[EAM (force field)] Ag2Cu7 (R-3): V/N = 13.2 Å³ per atom
[PET-OMat-S (machine-learned potential)] ZrCo4P2 (P42/mnm), (001) surface, 3.5 Å film: surface energy per unit area = 2.15 J m⁻²
[LDA] Pb2SSe (I41/amd), (110) surface, 8.5 Å film: electron affinity (EA) = 3.78 eV
[r²SCAN+rVV10] Co3NiO8 (R-3m), neutral V_O (next to 2 Co and 1 Ni), 24 atoms per supercell, pure elements as reference (remark: doubtful: the cells may differ in a second way, such as a distortion that only some of them made, so their differences needn't come from the stated change): formation energy = 1.89 eV
[r²SCAN+D3(BJ)-ATM] Sr5Au2Ga (Fmmm), neutral V_Ga, periodic cell with 32 atoms: electronic density of states near the Fermi level (within about 0.4 eV) = 0.754 states/eV per atom
[SevenNet-0 (machine-learned potential)] Fe14CoNi (I4/mmm): bulk modulus = 140 GPa
[r²SCAN] Ba2MgSn6 (P-3m1), (10-10) surface, 6.0 Å film: electron work function = 3.19 eV
[HSEsol] Y3WO7 (C2221): electronic density of states near the Fermi level (within about 0.4 eV) = 0.167 states/eV per atom
[r²SCAN] Ag2HgGeTe4 (I-42m), (100) surface, 12.7 Å film: average nearest-neighbor distance ⟨dNN⟩ = 2.650 Å, geometric slab thickness excluding atomic radii = 12.88 Å, shortest interatomic contact = 2.536 Å
[r²SCAN+SOC] Ba2SrIn2As4 (P-1), neutral Sr vacancy, 36-atom cell, from the pure elements (remark: doubtful: it includes the strain energy of another functional's geometry): formation energy = 4.05 eV
[r²SCAN] Ir2RhNiAl4 (P4mm), neutral V_Al (next to 6 Al, 4 Ir and 4 Ni), periodic cell with 32 atoms: average displacement of first-nearest-neighbor atoms away from the defect site = -0.020 Å, largest displacement of a host atom = 0.087 Å
[HSE] CdZn2STe2 (I-4m2): theoretical Eg = 1.70 eV
[GGA-PBEsol] La3RhNi2Sn3 (P-62m), (10-10) surface, 12.8 Å film: theoretical Eg = 0.00 eV
[r²SCAN] Ba2Sr3Pd (Immm), (100) facet, thickness t = 8.8 Å: surface energy per unit area = 0.46 J m⁻²
[GGA-PBEsol] NbSn2S6, neutral V_Sn in a sheet, periodic cell with 36 atoms: electronic density of states near the Fermi level (within about 0.4 eV) = 0.486 states/eV per atom
[optB86b-vdW] B20 PtAl (P213), (001) surface, 9.7 Å film: electronic density of states near the Fermi level (within about 0.2 eV) = 0.295 states/eV per atom